Simulation summary

Within r²SCAN ΔSCF on r²SCAN+rVV10 geometries, a Sn atom (in Br3Sn; bonded to 3 Br, and to 2 O of the surface) of the adsorbed product of the step O-H* + SnBr4 → O-SnBr3* + HBr on (0001) face of wurtzite-structure ZnO after hydroxylation, carrying 5.6 OH bridges per nm² (coverage 0.92 per nm²) (remark: its lab check passed, but had no case like this; the slab has an unscreened polarization field; the slab's own field lowers the top's lines by roughly 0.2 eV against the substrate's; its calibration, in a metal, may not carry over; the product may have lower forms; less sure, as electrons probably drifted into a level that the hole pulls down) is found to have an E<sub>B</sub>(Sn 3d5/2) (adsorbate-free surface E<sub>vac</sub> = 0, calibrated to one experimental line) of 490.22 eV. Within PBEsol ΔSCF on r²SCAN+rVV10 geometries, a Sn atom (in C6H18N3Sn; bonded to 3 N, and to Si of the surface) of the adsorbed product of the step Si-H* + Sn(NMe2)4 → Si-Sn(NMe2)3* + HNMe2 on H-terminated Si<sub>0.5</sub>Ge<sub>0.5</sub>(100)-(2×1) (one H per dimer atom) (coverage 0.82 per nm²) (remark: its lab check passed, but had no case like this; one random arrangement of the alloy; its calibration, in a metal, may not carry over; the product may have lower forms) is found to have an E<sub>B</sub>(Sn 3d5/2) (adsorbate-free surface E<sub>vac</sub> = 0, calibrated to one experimental line) of 490.01 eV. Within PBEsol ΔSCF on r²SCAN+rVV10 geometries, a Sn atom (bonded to 4 N) of intact adsorbed Sn(NMe2)4 on fluorinated (-111) surface of monoclinic HfO<sub>2</sub> with 18.3 F atoms per nm² (coverage 0.76 per nm²) (remark: its lab check passed, but had no case like this; the surface is metastable, as it has a lower form; its calibration, in a metal, may not carry over; a bond of the surface opens) is found to have an E<sub>B</sub>(Sn 3d5/2) (adsorbate-free surface E<sub>vac</sub> = 0, calibrated to one experimental line) of 493.86 eV.